Calculated properties

Task: estimate the PET-OMat-S (machine-learned potential) result for Ge substituting for Fe in Co3NiFe8 (Pm-3m) (1 in 16).
Answer: substitution energy -1.35 eV

Task: estimate the PET-OMat-S (machine-learned potential) result for CrAlB3 (Cm).
Answer: volume 9.1 Å³ per atom

When bulk CdS (hexagonal, P63mc) is measured, the band gap is 2.42 eV.
Q: What does HSE06@PBE give for the (10-10) surface of cadmium sulfide (CdS) (P63/mmc) (6.6 Å film)?
A: The calculated smallest direct gap is 1.554 eV.

Task: estimate the PET-OMat-S (machine-learned potential) result for GaAl4Sb5 (Imm2).
Answer: energy of formation -0.14 eV per atom